First-principles data

We ran r2SCAN meta-GGA on SrSn3Se4 (space group R-3m) and found that its magnetic moment is 0.00 μB/atom.